Within RPBE, a C dangling bond back-bonded to three Si atoms near the interface of SiO2 on the polar (0001) and (000-1) faces of 4H-SiC (0.8 Å into the 4H-SiC from interface 2, the C face, (000-1), of 4H-SiC against SiO2, total charge 0, reaction: C-H + HF → C-F + H2) (remark: one path at one site in one model; not checked against measurements) is found to have an Ea (forward) of 5.32 eV, an activation energy for the reverse reaction, Ea,r of 3.10 eV and a reaction energy (negative = exothermic) of 2.22 eV.
a •Si≡SiO2 dangling-bond center close to the interface between SiO2 and (110)-oriented Si0.75Ge0.25 biaxially strained to Si (1.4 Å into the amorphous SiO2 from interface 1, total charge 0, reaction: Si-H + H′2 → Si-H′ + HH′) was studied in RPBE (remark: one path at one site in one model; the same calculation in HSE06 missed its lab check), where its Ea (forward) equals 1.81 eV, its activation energy for the reverse reaction, Ea,r equals 2.40 eV and its reaction energy (negative = exothermic) equals -0.59 eV.